Simulation summary

trigonal Ni₆IrZn₃Ga₂ in P3̄m1, (0001)-oriented surface / r2SCAN meta-GGA (remark: on (0001), next to Ir) / kinetic barrier to dissociative adsorption of CH₄ gas with the r2SCAN meta-GGA 0.79 eV / r2SCAN transition-state energy for CH₄ dissociation 0.79 eV / E_ads(dissociated CH₄, adjacent fragments, r2SCAN) 0.44 eV
orthorhombic TaNbIr in Cmmm, (100)-oriented surface / r2SCAN meta-GGA (remark: on (100), C next to Nb, H to Ir and Nb) / kinetic barrier to dissociative adsorption of CH₄ gas with the r2SCAN meta-GGA 0.28 eV / Ea(CH₄* dissociation, r2SCAN) 0.56 eV / r2SCAN transition-state energy for CH₄ dissociation 0.28 eV
monoclinic Li₂IrGa₆As₇ in C2, (101)-oriented surface / r2SCAN meta-GGA (remark: on (101), C next to Ga, H to Ga and Ir) / kinetic barrier to dissociative adsorption of CH₄ gas with the r2SCAN meta-GGA 1.71 eV / Ea(CH₄* dissociation, r2SCAN) 1.83 eV / r2SCAN transition-state energy for CH₄ dissociation 1.71 eV / E_ads(dissociated CH₄, adjacent fragments, r2SCAN) 0.47 eV
cubic ordered Ga₀.₇₅Al₀.₂₅Sb in P4̄3m, (100)-oriented surface / r2SCAN meta-GGA (remark: on (100), C next to Ga, H to Sb) / kinetic barrier to dissociative adsorption of CH₄ gas with the r2SCAN meta-GGA 2 eV / E_ads(dissociated CH₄, adjacent fragments, r2SCAN) 0.44 eV / r2SCAN transition-state energy for CH₄ dissociation 2.00 eV
cubic HfNi₈InGa₆ in Pm3̄m, (110)-oriented surface / r2SCAN meta-GGA (remark: on the HfNi4InGa2 side of (110), C next to Hf, H to Hf and Ni) / kinetic barrier to dissociative adsorption of CH₄ gas with the r2SCAN meta-GGA 0.58 eV / Ea(CH₄* dissociation, r2SCAN) 0.88 eV / r2SCAN transition-state energy for CH₄ dissociation 0.58 eV / E_ads(dissociated CH₄, adjacent fragments, r2SCAN) 0.08 eV
tetragonal Ba₂ZnN₂ in I4/mmm, (110)-oriented surface / r2SCAN meta-GGA (remark: on (110), C next to Ba, H to Ba and N) / kinetic barrier to dissociative adsorption of CH₄ gas with the r2SCAN meta-GGA 0.66 eV / Ea(CH₄* dissociation, r2SCAN) 0.81 eV / r2SCAN transition-state energy for CH₄ dissociation 0.66 eV
orthorhombic Sr₂₀Ge₁₁ in Amm2, (110)-oriented surface / r2SCAN meta-GGA (remark: on (110), C next to Sr, H to Ge and Sr) / kinetic barrier to dissociative adsorption of CH₄ gas with the r2SCAN meta-GGA 0.72 eV / Ea(CH₄* dissociation, r2SCAN) 0.87 eV / r2SCAN transition-state energy for CH₄ dissociation 0.72 eV
triclinic Ni₁₂In₆TaTe₁₂ in P1̄, (010)-oriented surface / r2SCAN meta-GGA (remark: on (010), next to Ni) / kinetic barrier to dissociative adsorption of CH₄ gas with the r2SCAN meta-GGA 2.44 eV / E_ads(dissociated CH₄, adjacent fragments, r2SCAN) 2.39 eV / r2SCAN transition-state energy for CH₄ dissociation 2.44 eV
cubic Sr₂Ge in Fm3̄m, (111)-oriented surface / r2SCAN meta-GGA (remark: on (111), C next to Sr, H to Ge and Sr) / kinetic barrier to dissociative adsorption of CH₄ gas with the r2SCAN meta-GGA 1.2 eV / Ea(CH₄* dissociation, r2SCAN) 1.32 eV / r2SCAN transition-state energy for CH₄ dissociation 1.20 eV
Rh5Bi8 in P-1, (100) surface / r2SCAN meta-GGA (remark: on (100), next to Rh) / kinetic barrier to dissociative adsorption of CH₄ gas with the r2SCAN meta-GGA 0.40 eV / Ea(CH₄* dissociation, r2SCAN) 0.72 eV / r2SCAN transition-state energy for CH₄ dissociation 0.40 eV / E_ads(dissociated CH₄, adjacent fragments, r2SCAN) 0.26 eV
monoclinic Na₄Mg₄RhBi₃ in C2/m, (001)-oriented surface / r2SCAN meta-GGA (remark: on (001), next to Rh) / kinetic barrier to dissociative adsorption of CH₄ gas with the r2SCAN meta-GGA 0.66 eV / Ea(CH₄* dissociation, r2SCAN) 0.76 eV / r2SCAN transition-state energy for CH₄ dissociation 0.66 eV / E_ads(dissociated CH₄, adjacent fragments, r2SCAN) -0.76 eV
tetragonal Nb₄O₅ in P4₂/nmc, (201)-oriented surface / r2SCAN meta-GGA (remark: on (201), next to Nb) / kinetic barrier to dissociative adsorption of CH₄ gas with the r2SCAN meta-GGA 0.19 eV / Ea(CH₄* dissociation, r2SCAN) 0.33 eV / r2SCAN transition-state energy for CH₄ dissociation 0.19 eV / E_ads(dissociated CH₄, adjacent fragments, r2SCAN) -0.62 eV